Computed values

1. Au2GaSr5 (Fmmm, No. 69), Cd atom occupying a Ga lattice site, on 1 of 4 sublattice sites: DFT-PBEsol electronic density of states near the Fermi level (within about 0.4 eV) 0.784 states/eV per atom
2. IrPd5 (Amm2, No. 38): MS-PBEl electronic density of states near the Fermi level (within about 0.4 eV) 1.690 states/eV per atom
3. C2Ge3 (I-4m2, No. 119), In atom occupying a Ge lattice site (site 1 of 4), dopant: In, 8.33%: DFT (LDA) electronic density of states near the Fermi level (within about 0.4 eV) 0.089 states/eV per atom
4. CoMg (Fd-3m, No. 227), Mn atom occupying a Co lattice site (site 1 of 2), on 1 of 12 sublattice sites: HISS electronic density of states near the Fermi level (within about 0.4 eV) 0.324 states/eV per atom, near-EF spin polarization -10.04 %, maximum spin magnetic moment on a single atom 4.332 μ_B